First-principles data

ZnO, vacancy–silicon complex (v_O–Si_Zn), net spin 1 μB at charge +3 and 0 μB at charge +2
functional: HSE06 + one-dimensional multiphonon theory
remark: one charge is never the lowest (negative U); the pair isn't bound at some charges; from an extrapolated curve; near or past the s-wave limit, so it only shows fast capture; such values missed their lab check badly, and real capture can be far faster
direct multiphonon electron capture cross-section at 300 K, charge state +3: 3.1e-12 cm²
direct multiphonon electron capture cross-section at 150 K, charge state +3: 3e-12 cm²
direct multiphonon electron capture cross-section at 450 K, charge state +3: 3.2e-12 cm²
nonradiative electron capture coefficient at 300 K, direct multiphonon emission, for a center initially in charge state +3: 7.3e-05 cm³/s
activation energy of the electron capture cross-section near 300 K, charge state +3: 0.00 eV

monoclinic ZrO2 [P21/c], Tc on Zr's site, net spin 2 μB at charge -1 and 1 μB at charge -2
functional: HSE06 + one-dimensional multiphonon theory
remark: the spin is unsure; such values missed their lab check badly, and real capture can be far faster
direct multiphonon electron capture cross-section at 300 K, charge state -1: 3.1e-17 cm²
direct multiphonon electron capture cross-section at 150 K, charge state -1: 9.1e-18 cm²
direct multiphonon electron capture cross-section at 450 K, charge state -1: 5.1e-17 cm²
nonradiative electron capture coefficient at 300 K, direct multiphonon emission, for a center initially in charge state -1: 2.1e-10 cm³/s
activation energy of the electron capture cross-section near 300 K, charge state -1: 0.04 eV

anatase TiO2 [I41/amd], cobalt-on-titanium substitution (Co_Ti), net spin 4 μB at charge -1 and 3 μB at charge -2
functional: HISS + one-dimensional multiphonon theory with HSE06 coupling
remark: such values missed their lab check badly, and real capture can be far faster
direct multiphonon electron capture cross-section at 300 K, charge state -1: 1.5e-17 cm²

tetragonal SrTiO3 [I4/mcm], vanadium-on-titanium substitution, net spin 0 μB at charge +1 and 1 μB at charge 0
functional: HISS + one-dimensional multiphonon theory with HSE06 coupling
remark: the carrier changes its orbital on the way; depends on the cell's size; may include a distortion of the host itself; such values missed their lab check badly, and real capture can be far faster
σ_p (direct multiphonon, 300 K, q = 0): 1.6e-17 cm²

α-quartz SiO2, zirconium–germanium complex (Zr_Si–Ge_Si), net spin 0 μB at charge 0 and 1 μB at charge -1
functional: r2SCAN + one-dimensional multiphonon theory with HSE06 coupling
remark: the same atoms are lower as another defect; the pair isn't bound at some charges; one vibration describes it poorly; from an extrapolated curve; such values missed their lab check badly, and real capture can be far faster
direct multiphonon electron capture cross-section at 300 K, charge state 0: 5.3e-21 cm²

wurtzite GaN [P63mc], interstitial F next to interstitial H, net spin 1 μB at charge +1 and 0 μB at charge 0, in a metastable form at charge 0
functional: HISS + one-dimensional multiphonon theory with HSE06 coupling
remark: the same atoms are lower as another defect; the carrier changes its orbital on the way; other routes probably dominate; such values missed their lab check badly, and real capture can be far faster
direct multiphonon electron capture cross-section at 300 K, charge state +1: 7.2e-21 cm²

alpha-Al2O3 [No. 167], Bi-for-Al substitution, total magnetic moment 1 μB for q = -1 and 0 μB for q = -2
functional: DD-r2SCAN + one-dimensional multiphonon theory with HSE06 coupling
remark: such values missed their lab check badly, and real capture can be far faster
direct multiphonon electron capture cross-section at 300 K, charge state -1: 1.3e-17 cm²

wurtzite AlN [P63mc], Ga on Al's site next to a vacancy of N, net spin 1 μB at charge +2 and 0 μB at charge +1
functional: HISS + one-dimensional multiphonon theory with HSE06 coupling
remark: other routes probably dominate; such values missed their lab check badly, and real capture can be far faster
σ_p (direct multiphonon, 300 K, q = +1): 3.2e-20 cm²

BN [F-43m], interstitial H, net spin 1 μB at charge 0 and 0 μB at charge -1, in a metastable form at charge 0
functional: HSE06 + one-dimensional multiphonon theory
remark: from an extrapolated curve; other routes probably dominate; such values missed their lab check badly, and real capture can be far faster
σ_p (direct multiphonon, 300 K, q = -1): 1e-18 cm²
σ_p (direct multiphonon, 150 K, q = -1): 1.8e-18 cm²
σ_p (direct multiphonon, 450 K, q = -1): 1e-18 cm²
direct multiphonon rate coefficient for hole capture at T = 300 K into the defect with initial charge q = -1: 1.2e-11 cm³/s
activation energy of the hole capture cross section near 300 K for charge state -1: -0.01 eV

4H-SiC [P63mc], Ge on Si's site next to interstitial H, on the quasi-cubic site of Si, net spin 0 μB at charge +1 and 1 μB at charge 0, in a metastable form at charge +1
functional: DD-r2SCAN + one-dimensional multiphonon theory with HSE06 coupling
remark: one charge is never the lowest (negative U); one vibration describes it poorly; such values missed their lab check badly, and real capture can be far faster
σ_p (direct multiphonon, 300 K, q = 0): 3.4e-16 cm²

InGaZnO4 [P2/m], vacancy–zinc complex (v_Ga–Zn_Ga), with its cations ordered, net spin 1 μB at charge -1 and 0 μB at charge -2
functional: DD-r2SCAN + one-dimensional multiphonon theory with HSE06 coupling
remark: one charge is never the lowest (negative U); the spin is unsure; the pair isn't bound at some charges; one vibration describes it poorly; such values missed their lab check badly, and real capture can be far faster
direct multiphonon electron capture cross-section at 300 K, charge state -1: 1e-17 cm²

β-Si3N4, oxygen–hafnium complex (O_i–Hf_Si), net spin 0 μB at charge 0 and 1 μB at charge -1
functional: r2SCAN + one-dimensional multiphonon theory with HSE06 coupling
remark: a lower electronic state was found; one charge is never the lowest (negative U); the carrier changes its orbital on the way; one vibration describes it poorly; from an extrapolated curve; other routes probably dominate; such values missed their lab check badly, and real capture can be far faster
direct multiphonon electron capture cross-section at 300 K, charge state 0: 3.5e-17 cm²

Si, sulfur–platinum complex (S_Si–Pt_Si), net spin 0 μB at charge +2 and 1 μB at charge +1
functional: HISS + one-dimensional multiphonon theory with HSE06 coupling
remark: such values missed their lab check badly, and real capture can be far faster
σ_p (direct multiphonon, 300 K, q = +1): 1.6e-17 cm²

bixbyite In2O3 [Ia-3], Tc on In's site, on the In site with 6 O neighbours at a mean 2.19 Å, net spin 2 μB at charge +2 and 3 μB at charge +1, in a metastable form at charge +1
functional: HSE06 + one-dimensional multiphonon theory
remark: the host also self-traps holes; the repulsion is overstated; such values missed their lab check badly, and real capture can be far faster
σ_p (direct multiphonon, 300 K, q = +1): 9.7e-22 cm²
σ_p (direct multiphonon, 150 K, q = +1): 1.2e-23 cm²
σ_p (direct multiphonon, 450 K, q = +1): 9.2e-21 cm²
direct multiphonon rate coefficient for hole capture at T = 300 K into the defect with initial charge q = +1: 5.1e-15 cm³/s
activation energy of the hole capture cross section near 300 K for charge state +1: 0.15 eV

tetragonal rutile SnO₂, Re atom occupying a Sn lattice site, total spin moment of 1 μB in the +2 charge state and 2 μB in the +1 charge state
functional: HISS + one-dimensional multiphonon theory with HSE06 coupling
remark: depends on where the coupling is taken; such values missed their lab check badly, and real capture can be far faster
σ_p (direct multiphonon, 300 K, q = +1): 1.7e-21 cm²